Computed values

formula	system	functional	remark	reaction barrier measured from the adsorbed reactant [eV]
the reaction Ir(CH2CHCH2)(CO)3* → Ir(CH2CHCH)(CO)3* + H* on Ir(111)	-	rev-vdW-DF2	this method missed its lab check; a bond is so stretched that an adsorbate may be little more than its pieces; a ligand is bound by another atom than usual; the barrier may be far too high, as the path may not begin at the reactant's lowest pose; it probably has a faster way to split	0.66
reaction HCOOH* → HCO* + OH* on Ru(10-15) precovered with 1.8 PhEt per nm²	1.69 nm² cell, PhEt: ethylbenzene	RPBE//rev-vdW-DF2	an adsorbed state may be short-lived	0.55